Computed values

In4Al3Sb7 (space group Cm, #8), Ge dopant on a Sb site (site 5 of 7), sublattice concentration 1/21 | DFT-HSE06 (remark: doubtful: the k-mesh, or the interpolation on it, may be too coarse) | theoretical largest Eg near the Fermi energy: 0.956 eV
Ag2Al (space group P21/m, #11) | r²SCAN+SOC (remark: doubtful: it includes the strain energy of another functional's geometry) | formation energy from the elements: 0.0 eV atom⁻¹
In5Ga2P6As (space group R3m, #160), neutral As-on-Ga antisite (next to 1 As and 3 P), 42-atom supercell | TM | theoretical largest Eg near the Fermi energy: 0.278 eV | theoretical energy gap between occupied and unoccupied states: 0.278 eV
ε-MoO3 | HSE06+BSE | Eb^exc of the direct-exciton ground state: 0.582 eV | refractive index at 589 nm including excitonic effects: 2.500 [experimental value: MoO3 (Pnma): refractive index = 2.3]